Computed values

- VSI (space group C2/m): HSE06 hybrid DFT theoretical smallest direct gap 1.23 eV
- CdNaOF (space group #123): HSE06 hybrid DFT theoretical smallest direct gap 3.65 eV, theoretical band gap including spin-orbit coupling 1.50 eV
- B34O9S28 (space group R3): HSE06 hybrid DFT theoretical smallest direct gap 3.63 eV
- KNa2Sc2TiSe6 (space group C2/m): r2SCAN meta-GGA theoretical smallest direct gap 0.53 eV, theoretical band gap including spin-orbit coupling 0.48 eV
- Al₃LuO₆ (space group #45): r2SCAN meta-GGA theoretical smallest direct gap 4.85 eV
- Ti₂K₅F₁₃ (space group #8): HSE06 hybrid DFT theoretical smallest direct gap 4.90 eV
- OsNi₃MgLi₃O₈ (space group #3): r²SCAN+U theoretical smallest direct gap 1.45 eV
- Mn₃CuLiSe₄ (space group #215): HSE06 hybrid DFT theoretical smallest direct gap 2.99 eV, crystallographic density D_x 4.35 g/cm3, energy above the lowest-energy combination of other phases 7 meV per atom
- Sc₂Zn₂S₅ (space group #15): r²SCAN+rVV10 theoretical smallest direct gap 2.22 eV
- W₂BaO₇ (space group #2), spin polarization neglected: r2SCAN meta-GGA theoretical smallest direct gap 3.69 eV
- BeB2O4 (space group R-3): HSE06 hybrid DFT theoretical smallest direct gap 9.61 eV
- zinc orthotellurate (space group #146): HSE06 hybrid DFT theoretical smallest direct gap 3.29 eV